Q: What does PBE0-D3(BJ)//ωB97X-D3(BJ) give for the CHF2⁺ + CH3 + 2e⁻ channel in electron ionization of gas-phase CH3CHF2 (parent molecule: 1,1-difluoroethane)?
A: The minimum energy thermochemically required for the reaction at 0 K is 12.76 eV.

Q: What does B2GP-PLYP-D3(BJ)//ωB97X-D3(BJ) give for the gas-phase dissociative electron attachment e⁻ + Nb(NtBu)F2 → NbF2 + NtBu⁻ (remark: not checked against measurements)?
A: The minimum energy thermochemically required for the reaction at 0 K is 5.24 eV.

Task: estimate the ωB97M-V//ωB97X-D3(BJ) result for dissociative electron attachment to gas-phase TiI4 yielding TiI3⁻ + I (remark: not checked against measurements; unsure, as CCSD(T) disagrees).
Answer: minimum energy thermochemically required for the reaction at 0 K -0.80 eV

Q: What does PBE0-D3(BJ)//ωB97X-D3(BJ) give for the gas-phase ion-pair formation e⁻ + SiH3(NMe2) → SiH3⁻ + NMe2⁺ + e⁻ (remark: not checked against measurements; a ground state's spin is unsure; the ion is taken intact, though it has a lower isomer)?
A: The minimum energy thermochemically required for the reaction at 0 K is 10.97 eV.